DFT results

Cr2SSe2 (space group R-3m) by r2SCAN+rVV10 => largest spin moment on one atom 3.146 μB
HfAu4Cd (space group C2/m), on the lattice of HfAu4Zn by DFT-HSE06 => density of states within about 0.2 eV of the Fermi level 0.253 states/eV per atom
Ni6FeHf (space group #123), under uniaxial strain of -1% in the [001] direction by PBEsol+DMFT => largest lasting moment of a d shell in the paramagnet 2.671 μB, largest instantaneous moment of a d shell 2.849 μB
ZnSnMg2O4 (space group #10), 4 GPa by SCAN (remark: doubtful) => hole mass (harmonic mean over directions) 1.029 m_e